Calculated properties

We ran WC on NiAl3 (P21/m) (remark: doubtful: it includes the strain energy of another functional's geometry) and found that its E_form is -0.24 eV/atom. When NiAl3 (ε, Pnma) is measured, the formation enthalpy is -152 kJ/mol (298 K).
We ran DFT (PBEsol) on InBGaAl2P5 (R3m, no. 160) and found that its E_form is -0.24 eV/atom.
We ran MACE-MPA-0 (machine-learned potential) on Ga2InScO6 (R3, no. 146) and found that its E_form is -2.31 eV/atom.
When AlMn2InGe2 (P4mm, no. 99) is calculated with PET-OMat-S (machine-learned potential), the E_form is -0.08 eV/atom.
When FeSi-type CoGe is calculated with r2SCAN meta-GGA, the E_form is -0.06 eV/atom.
When Hg3Cd3Se5Te (P3m1, no. 156) is calculated with DFT-LDA (remark: doubtful: it includes the strain energy of another functional's geometry), the E_form is -0.33 eV/atom.
We ran DFT (PBEsol) on ordered Ta0.2Nb0.8N (Amm2, no. 38) and found that its E_form is -1.37 eV/atom.
We ran MACE-MPA-0 (machine-learned potential) on dolomite-type BaB2TiO6 (R-3, no. 148) and found that its E_form is -2.97 eV/atom.
We ran DFT-LDA on ordered In0.5Ga0.5Sb (P3m1, no. 156) (remark: doubtful: it includes the strain energy of another functional's geometry) and found that its E_form is -0.04 eV/atom.
When Sb4SeTe5 (P2/m) is calculated with r2SCAN meta-GGA (remark: doubtful: it includes the strain energy of another functional's geometry), the E_form is -0.14 eV/atom.
When Al4PAs2Sb (Cmmm) is calculated with PET-OMat-S (machine-learned potential), the E_form is -0.15 eV/atom.
We ran r2SCAN meta-GGA on Cu2NiCo (Cm, no. 8) (remark: doubtful: it includes the strain energy of another functional's geometry) and found that its E_form is 0.10 eV/atom.